Calculations on the gas-phase adduct of Ir(NH2)F5 with NH3 preceding protonolysis to Ir(NH2)2F4 and HF (spin quartet) with ωB97X-D3(BJ) yield a d(H–F) for the bond formed by the reaction of 1.74 angstrom and a H–F Mayer BO (bond made in the reaction) of 0.08.
Calculations on a Ga vacancy near the interface of Al2SiO5 on GaN(0001) (1.5 Å into the GaN from interface 2, the N face, (000-1), of GaN against Al2SiO5, at a site bonded to 4 N) with TASK (remark: one site in one model; one charge is only metastable; the defect moves or rebonds away from this site; includes a wider rearrangement of the stack; not converged with the cell's size; the same calculation in HSE06 missed its lab check) yield a defect transition level (+4/+3) above EV of GaN of -0.18 eV.
With LAK with a full core hole on r²SCAN geometries, we obtain for an O atom (neighbours Ga at 1.93 Å (which has 4 O), Ga at 1.93 Å (4 O), Zn at 1.99 Å (4 O), Zn at 2.16 Å (4 O); 1.76 Å from the defect) at an O vacancy (charge +2; the missing O was bonded to 1 In, 1 Ga and 2 Zn; nearest metals Ga at 2.0 Å, Zn at 2.1 Å, Zn at 2.5 Å, In at 2.7 Å and Ga at 3.5 Å) in amorphous In-Ga-Zn-O (In:Ga:Zn = 1:3:2) (1 eV broadening applied, energy calibrant: measured ZnO peak) (remark: such values missed their lab check; a learned potential made the glass; includes a lasting rearrangement of the glass) an oxygen K-edge XAS onset (0.25 Mb cross-section threshold) of 532.73 eV, an O K-edge XAS intensity-weighted average energy (IWAE, 528–548 eV) of 538.63 eV, an O K-edge NEXAFS peak position (1st of 3) of 535.2 eV, a photon energy of O K-edge absorption peak 2 of 3 of 538.0 eV and a photon energy at the 3rd of 3 O K-edge absorption maxima of 545.1 eV.
With DFT (r2SCAN), we obtain for a Zn atom (neighbours O at 1.93, 1.96, 1.99 and 2.04 Å; nearest metal Ga at 2.97 Å; 2.04 Å from the defect) at an O vacancy (charge +2; the missing O was bonded to 1 In and 2 Zn; nearest metals Zn at 2.0 Å, In at 2.2 Å, Zn at 2.4 Å, Ga at 2.7 Å and Ga at 2.7 Å) in InGaZnO4 in the amorphous phase (remark: not checked against measurements; a learned potential made the glass; without the cell's charged background, about 0.2 eV higher per unit of positive charge; with the core hole its sign may differ) an initial-state Zn 1s core-level binding energy shift relative to the Zn average in the defect-free film of -0.01 eV and an initial-state ΔBE(Zn 1s) vs. the same atom without the defect of 0.40 eV.
Calculations on the gas-phase ligand exchange MoO2(CH3)Br + Al(CH3)3 → MoO2(CH3)2 + Al(CH3)2Br with PW6B95-D3(BJ)//ωB97X-D3(BJ) (remark: not checked against measurements; the saddle lies below the separated products; a lower saddle may exist) yield a 298 K activation enthalpy for the singlet channel measured from the separated-reactant asymptote of -51.7 kJ/mol.
With DFT (r2SCAN), we obtain for an Y-decorated O vacancy (2 Y for 2 adjacent Hf) near the interface of m-HfO2(001) on a-SiO2 (at a depth of 0.7 Å in monoclinic HfO2 from interface 1) (remark: one site in one model; one charge is only metastable; the same calculation in HSE06 missed its lab check) a -1/-2 transition energy with respect to the valence-band top of monoclinic HfO2 of 5.01 eV.
With DD-PBE0 on r²SCAN geometries, we obtain for an extra Sc atom in organosilicate glass (SiCOH) with two methyl groups to three Si (charge +1, Fermi level at mid-gap, mean over cells' lowest sites) (remark: not checked against measurements; the glass is a bond-switching model) a formation energy with μ_Sc set to the energy of an isolated Sc atom of -4.11 eV.
With RPBE//rev-vdW-DF2, we obtain for the elementary step Rh(acac)(CO)2* → Rh(acac)(CO)* + CO* on the rhodium (211) surface predosed with 5.6 Al per nm² (1.78 nm² cell, acac: acetylacetonate) (remark: the clean surface's value is doubtful; it binds differently on the clean surface) an ETS(covered) − ETS(clean), both relative to the gas phase of -0.96 eV.